Within r²SCAN, monoclinic Pd2AsTe (100) (space group No. 14) (d_slab = 8.1 Å) is found to have a density of electronic states g(E) within roughly 0.2 eV on either side of the Fermi level of 0.393 states/eV per atom.

Within WC, a (110) thin film of Ta2W (≈9-Å-thick layer, film plane {611} in the underlying cubic frame, outermost W exchanged for Nb) is found to have a density of electronic states g(E) within roughly 0.2 eV on either side of the Fermi level of 1.007 states/eV per atom.

The (111) surface of YbSn3 (space group Pm-3m) (10.7 Å film) was studied in HSE06, where its density of electronic states g(E) within roughly 0.2 eV on either side of the Fermi level equals 0.331 states/eV per atom.

AmP (space group Fm-3m) was studied in HSEsol (remark: doubtful: the run may have ended in a false, metastable or unconverged electronic or spin state), where its density of electronic states g(E) within roughly 0.2 eV on either side of the Fermi level equals 0.760 states/eV per atom and its spin polarization ratio near the Fermi energy equals 95.71 %.